* amorphous InGaZnO4 of low density (4.75 g/cm³), H atom (of a hydroxyl; nearest O at 0.971 and 2.58 Å; its O has Zn at 2.08 Å (which has 4 O), Zn at 2.13 Å (4 O), In at 2.17 Å (5 O)) at interstitial H (charge -1; as a hydroxyl; nearest metals Zn at 2.5 Å, In at 2.6 Å, Zn at 2.6 Å, In at 3.0 Å and Zn at 3.0 Å): HSE06 on r2SCAN geometries (remark: such values missed their lab check, which had only other elements; a learned potential made the glass; it may ionize in a larger cell; metals trap two of the electrons, and in HSE06 such forms are almost never as stable as charge +1) C_Q (e²qQ/h) of ²H 0.286 MHz, asymmetry parameter of the nuclear quadrupole interaction 0.04